{"compound": "dimerized (100) face of Si0.5Ge0.5, each dimer carrying OH on its silicon atom and H on its germanium atom, with the OH groups zigzagging from side to side along the row", "system": "surface Si atom (bonded to O, Si and Ge, and to F of the adsorbate; 1.5 Å below the adsorbate-free surface's top heavy atom) beside reacted XeF2 (split into Xe (with no bond to the surface), F (on Ge) and F (on Si)), coverage 0.82 per nm²", "method": "PBEsol ΔSCF on r2SCAN+rVV10 geometries", "remark": "its lab check passed, but had no case like this; one random arrangement of the alloy; other products may be lower", "core-level Si 2p3/2 binding energy (from the vacuum level of the adsorbate-free surface, calibrated to one measured line) [eV]": 105.45, "core-level Si 2p3/2 binding-energy shift (relative to the substrate's own line) [eV]": 1.69}
{"compound": "adsorbate-free β-Si3N4(0001)", "system": "surface Si atom (bonded to 3 N, and to C of the adsorbate; 0.2 Å below the adsorbate-free surface's top heavy atom; one of 2 alike) beside reacted Pt(MeCp)Me3 (split into C9H15Pt (on N and Si) and H (on N)), coverage 0.67 per nm²", "method": "PBEsol ΔSCF on r2SCAN+rVV10 geometries", "remark": "its lab check passed, but had no case like this; the surface is metastable, as it has a lower form; other products may be lower", "core-level Si 2p3/2 binding energy (from the vacuum level of the adsorbate-free surface, calibrated to one measured line) [eV]": 107.01, "core-level Si 2p3/2 binding-energy shift (relative to the substrate's own line) [eV]": 0.29}